First-principles data

AlFeCo2 in Cmcm, #63 / DFT-PBE (remark: doubtful: it includes the strain energy of another functional's geometry) / energy relative to the Cmmm order with 50% unlike pairs -13.41 meV/atom